* NaHCl2 (space group Pnnm): r²SCAN calculated band gap 6.45 eV
* rhombohedral InCoF₆ (space group R3̄): WC near-E_F spin polarization -99.98 %, max. atomic spin moment m_s 3.111 Bohr magnetons
* orthorhombic Pt₄NiAl₂Ru₃ (space group Amm2): MACE-MPA-0 (machine-learned potential) volume per atom 14.2 Å3/atom
* rhombohedral Al₅Ga₂P₆As (space group R3m): r²SCAN volume per atom 20.7 Å3/atom
* orthorhombic BiNO₂F₆ (space group Cmmm): HLE17 calculated direct gap E_g,dir 3.437 eV
* trigonal Pt₅SSe₄Te₅ (space group P3m1): r²SCAN+rVV10 formation energy -0.41 eV atom⁻¹
* rhombohedral magnesium scandium sulfide (space group R3̄m): r²SCAN+D3(BJ) CBM effective mass 1.50 mₑ
* GeH3BCl5NSi (space group P21/m), at 2 GPa: rVV10 volume per atom 17.4 Å3/atom